Calculated properties

TaCl on the Al-terminated (110) surface of Al₃Ta precovered with 8.6 C/nm², cell cross-section 1.4 nm^2 by rev-vdW-DF2 (remark: the surface itself rearranges; the layer has a lower arrangement that the search missed; may include a further rebuilding of the surface) → shortest bond from adsorbate Ta to surface Al 2.66 Å, shortest bond from adsorbate Ta to surface Ta 3.63 Å, Ta-Cl bond length within the adsorbate 2.33 Å